Ge knock-on atom in silicon strained by −1.5%; VASP (LDA); displacement threshold energy: 9.44 eV; Ea (return): 1.16 eV